{"formula": "HoPd2Ge2", "sg": "I4/mmm", "xc": "r2SCAN meta-GGA", "(1/ρ)(dρ/dT) at 300 K [% per K]": 0.35, "electrical resistivity at 77 K [μΩ cm]": 4.3, "8 nm wire resistivity at 300 K along the best of three axes [μΩ cm]": 19, "300 K current-weighted mean free path of conduction electrons [nm]": 5.9, "Drude scattering time τ at 300 K [fs]": 7.5, "Wiedemann–Franz electronic thermal conductivity at 300 K [W/(m·K)]": 34}
{"formula": "Ti4P3", "sg": "I-43d", "xc": "r2SCAN meta-GGA", "(1/ρ)(dρ/dT) at 300 K [% per K]": 0.39, "electrical resistivity at 77 K [μΩ cm]": 7.0, "8 nm wire resistivity at 300 K along the best of three axes [μΩ cm]": 88, "300 K current-weighted mean free path of conduction electrons [nm]": 2.6, "Drude scattering time τ at 300 K [fs]": 7.5, "Wiedemann–Franz electronic thermal conductivity at 300 K [W/(m·K)]": 11}
{"formula": "α-niobium hemicarbide", "sg": "Pnma, orthorhombic", "xc": "r2SCAN meta-GGA", "(1/ρ)(dρ/dT) at 300 K [% per K]": 0.42, "electrical resistivity at 77 K [μΩ cm]": 3.7, "8 nm wire resistivity at 300 K along the best of three axes [μΩ cm]": 67, "300 K current-weighted mean free path of conduction electrons [nm]": 13, "Drude scattering time τ at 300 K [fs]": 27, "Wiedemann–Franz electronic thermal conductivity at 300 K [W/(m·K)]": 20}
{"formula": "SrAg2", "sg": "Imma, orthorhombic", "xc": "r2SCAN meta-GGA", "(1/ρ)(dρ/dT) at 300 K [% per K]": 0.34, "electrical resistivity at 77 K [μΩ cm]": 2.2, "8 nm wire resistivity at 300 K along the best of three axes [μΩ cm]": 23, "300 K current-weighted mean free path of conduction electrons [nm]": 19, "Drude scattering time τ at 300 K [fs]": 23, "Wiedemann–Franz electronic thermal conductivity at 300 K [W/(m·K)]": 72}
{"formula": "Tb2Pd2In", "sg": "P4/mbm, tetragonal", "xc": "r2SCAN meta-GGA", "(1/ρ)(dρ/dT) at 300 K [% per K]": 0.34, "electrical resistivity at 77 K [μΩ cm]": 7.4, "8 nm wire resistivity at 300 K along the best of three axes [μΩ cm]": 39, "300 K current-weighted mean free path of conduction electrons [nm]": 6.0, "Drude scattering time τ at 300 K [fs]": 9.8, "Wiedemann–Franz electronic thermal conductivity at 300 K [W/(m·K)]": 21}
{"formula": "C15 LaPt2", "sg": "Fd-3m, cubic", "xc": "PBEsol with spin–orbit coupling", "(1/ρ)(dρ/dT) at 300 K [% per K]": 0.35, "electrical resistivity at 77 K [μΩ cm]": 7.8, "8 nm wire resistivity at 300 K along the best of three axes [μΩ cm]": 63, "300 K current-weighted mean free path of conduction electrons [nm]": 7.8, "Drude scattering time τ at 300 K [fs]": 18, "Wiedemann–Franz electronic thermal conductivity at 300 K [W/(m·K)]": 19}
{"formula": "Sr2NiCuSb2", "sg": "P-6m2, hexagonal", "xc": "PBEsol with spin–orbit coupling", "(1/ρ)(dρ/dT) at 300 K [% per K]": 0.35, "electrical resistivity at 77 K [μΩ cm]": 4.5, "8 nm wire resistivity at 300 K along the best of three axes [μΩ cm]": 29, "300 K current-weighted mean free path of conduction electrons [nm]": 10, "Drude scattering time τ at 300 K [fs]": 20, "Wiedemann–Franz electronic thermal conductivity at 300 K [W/(m·K)]": 30}
{"formula": "YNi3Al9", "sg": "R32, rhombohedral", "xc": "r2SCAN meta-GGA", "(1/ρ)(dρ/dT) at 300 K [% per K]": 0.41, "electrical resistivity at 77 K [μΩ cm]": 1.1, "8 nm wire resistivity at 300 K along the best of three axes [μΩ cm]": 43, "300 K current-weighted mean free path of conduction electrons [nm]": 24, "Drude scattering time τ at 300 K [fs]": 34, "Wiedemann–Franz electronic thermal conductivity at 300 K [W/(m·K)]": 59}